Calculated properties

Calculations on InP [F-43m, No. 216] (under equibiaxial tensile strain in the (111) plane, relaxed along the normal) with r2SCAN yield a true stress averaged over the two in-plane directions at ε_biax = 0.8% of 1.14 GPa, a true stress averaged over the two in-plane directions at ε_biax = 2% of 2.71 GPa, a true stress averaged over the two in-plane directions at ε_biax = 4% of 5.04 GPa, a true stress averaged over the two in-plane directions at ε_biax = 6% of 6.99 GPa, a true stress averaged over the two in-plane directions at ε_biax = 8% of 8.56 GPa and a true stress averaged over the two in-plane directions at ε_biax = 10% of 9.79 GPa.

With RPBE, we obtain for Ru [P6₃/mmc, No. 194] (under equibiaxial tensile strain in the (0001) plane, relaxed along the normal) a true stress averaged over the two in-plane directions at ε_biax = 0.8% of 4.71 GPa, a true stress averaged over the two in-plane directions at ε_biax = 2% of 11.0 GPa, a true stress averaged over the two in-plane directions at ε_biax = 4% of 19.4 GPa, a true stress averaged over the two in-plane directions at ε_biax = 6% of 25.4 GPa, a true stress averaged over the two in-plane directions at ε_biax = 8% of 29.4 GPa and a true stress averaged over the two in-plane directions at ε_biax = 10% of 31.7 GPa.

With RPBE, we obtain for TiSi2 [Fddd] (C54 structure, axes b < a < c, in biaxial tension in (100), equal strains in the plane, free along its normal) (remark: past the first instability in r2SCAN) a true stress averaged over the two in-plane directions at ε_biax = 10% of 23.0 GPa, a true stress averaged over the two in-plane directions at ε_biax = 12% of 23.9 GPa, a true stress averaged over the two in-plane directions at ε_biax = 14% of 23.7 GPa and a true stress averaged over the two in-plane directions at ε_biax = 16% of 17.5 GPa.

Calculations on Ga2O3 [C2/m] (β-gallia-type structure, axes b < c < a, β = 104°, in biaxial tension in (100), equal strains in the plane, free along its normal) with PBEsol (remark: past the first instability in r2SCAN) yield a true stress averaged over the two in-plane directions at ε_biax = 8% of 15.0 GPa, a true stress averaged over the two in-plane directions at ε_biax = 8.8% of 15.5 GPa, a true stress averaged over the two in-plane directions at ε_biax = 9.4% of 15.5 GPa, a true stress averaged over the two in-plane directions at ε_biax = 9.7% of 15.4 GPa and a true stress averaged over the two in-plane directions at ε_biax = 10% of 14.6 GPa.

Calculations on Ir [Fm-3m, No. 225] (under equibiaxial tensile strain in the (110) plane, relaxed along the normal) with RPBE yield a true stress averaged over the two in-plane directions at ε_biax = 0.8% of 5.50 GPa, a true stress averaged over the two in-plane directions at ε_biax = 2% of 13.0 GPa, a true stress averaged over the two in-plane directions at ε_biax = 4% of 23.5 GPa and a true stress averaged over the two in-plane directions at ε_biax = 6% of 31.6 GPa.

With RPBE, we obtain for Ge [Fd-3m, No. 227] (under equibiaxial tensile strain in the (110) plane, relaxed along the normal) a true stress averaged over the two in-plane directions at ε_biax = 0.8% of 1.03 GPa, a true stress averaged over the two in-plane directions at ε_biax = 2% of 2.43 GPa, a true stress averaged over the two in-plane directions at ε_biax = 4% of 4.44 GPa, a true stress averaged over the two in-plane directions at ε_biax = 6% of 5.99 GPa, a true stress averaged over the two in-plane directions at ε_biax = 8% of 7.18 GPa and a true stress averaged over the two in-plane directions at ε_biax = 10% of 8.12 GPa.

Calculations on MoSi₂ [I4/mmm, No. 139] (C11b structure, equibiaxial tension in the (001) plane, out-of-plane stress relaxed) with r2SCAN yield a true stress averaged over the two in-plane directions at ε_biax = 12% of 33.3 GPa, a true stress averaged over the two in-plane directions at ε_biax = 14% of 34.2 GPa, a true stress averaged over the two in-plane directions at ε_biax = 16% of 34.2 GPa and a true stress averaged over the two in-plane directions at ε_biax = 18% of 33.3 GPa.

With PBEsol, we obtain for TaN [P-6m2, No. 187] (isostructural with WC, stretched biaxially to equal strains in the (11-20) plane, thickness free to change) a true stress averaged over the two in-plane directions at ε_biax = 12% of 54.3 GPa, a true stress averaged over the two in-plane directions at ε_biax = 14% of 53.9 GPa and a true stress averaged over the two in-plane directions at ε_biax = 16% of 28.6 GPa.

Calculations on SiO₂ [P3₁21, No. 152] (alpha-quartz lattice, isotropic in-plane tensile strain on (10-10), stress-free in the perpendicular direction) with RPBE yield a true stress averaged over the two in-plane directions at ε_biax = 18.5% of 29.3 GPa.

Calculations on SiC [P6₃mc, No. 186] (4H, equibiaxial tensile strain in the (10-10) plane, out-of-plane stress relaxed) with PBEsol yield a true stress averaged over the two in-plane directions at ε_biax = 0.8% of 4.28 GPa, a true stress averaged over the two in-plane directions at ε_biax = 2% of 10.2 GPa, a true stress averaged over the two in-plane directions at ε_biax = 4% of 19.1 GPa, a true stress averaged over the two in-plane directions at ε_biax = 6% of 26.5 GPa, a true stress averaged over the two in-plane directions at ε_biax = 8% of 32.6 GPa and a true stress averaged over the two in-plane directions at ε_biax = 10% of 37.4 GPa.

Calculations on Cu [Fm-3m, No. 225] (under equibiaxial tensile strain in the (110) plane, relaxed along the normal) with RPBE (remark: past the first instability in r2SCAN) yield a true stress averaged over the two in-plane directions at ε_biax = 8% of 13.2 GPa, a true stress averaged over the two in-plane directions at ε_biax = 10% of 15.2 GPa, a true stress averaged over the two in-plane directions at ε_biax = 12% of 16.6 GPa, a true stress averaged over the two in-plane directions at ε_biax = 14% of 17.7 GPa, a true stress averaged over the two in-plane directions at ε_biax = 16% of 18.4 GPa and a true stress averaged over the two in-plane directions at ε_biax = 18% of 18.9 GPa.

Calculations on RuAl [Pm-3m] (in biaxial tension in (111), equal strains in the plane, free along its normal) with PBEsol (remark: past the first instability in r2SCAN) yield a true stress averaged over the two in-plane directions at ε_biax = 22% of 36.4 GPa and a true stress averaged over the two in-plane directions at ε_biax = 24% of 35.7 GPa.

Calculations on W [Im-3m, No. 229] (under equibiaxial tensile strain in the (111) plane, relaxed along the normal) with RPBE yield a true stress averaged over the two in-plane directions at ε_biax = 0.8% of 4.06 GPa, a true stress averaged over the two in-plane directions at ε_biax = 2% of 9.84 GPa, a true stress averaged over the two in-plane directions at ε_biax = 4% of 18.6 GPa, a true stress averaged over the two in-plane directions at ε_biax = 6% of 26.3 GPa, a true stress averaged over the two in-plane directions at ε_biax = 8% of 32.7 GPa and a true stress averaged over the two in-plane directions at ε_biax = 10% of 37.8 GPa.

With RPBE, we obtain for HfO₂ [P2₁/c, No. 14] (baddeleyite-type, a < b < c setting, β = 100°, isotropic in-plane tensile strain in (100), stress-free along the normal) a true stress averaged over the two in-plane directions at ε_biax = 0.8% of 2.94 GPa, a true stress averaged over the two in-plane directions at ε_biax = 1.4% of 4.92 GPa, a true stress averaged over the two in-plane directions at ε_biax = 1.7% of 5.81 GPa, a true stress averaged over the two in-plane directions at ε_biax = 2% of 6.62 GPa, a true stress averaged over the two in-plane directions at ε_biax = 2.5% of 7.81 GPa and a true stress averaged over the two in-plane directions at ε_biax = 3% of 8.34 GPa.

With r2SCAN, we obtain for NiAl [Pm-3m, No. 221] (under equibiaxial tensile strain in the (100) plane, relaxed along the normal) a true stress averaged over the two in-plane directions at ε_biax = 0.8% of 1.56 GPa, a true stress averaged over the two in-plane directions at ε_biax = 2% of 4.02 GPa, a true stress averaged over the two in-plane directions at ε_biax = 4% of 7.99 GPa and a true stress averaged over the two in-plane directions at ε_biax = 6% of 11.9 GPa.

With PBEsol, we obtain for GaAs [F-43m] (in biaxial tension in (100), equal strains in the plane, free along its normal) a true stress averaged over the two in-plane directions at ε_biax = 12% of 8.62 GPa, a true stress averaged over the two in-plane directions at ε_biax = 14% of 9.09 GPa, a true stress averaged over the two in-plane directions at ε_biax = 16% of 9.26 GPa, a true stress averaged over the two in-plane directions at ε_biax = 18% of 9.14 GPa and a true stress averaged over the two in-plane directions at ε_biax = 20% of -6.42 GPa.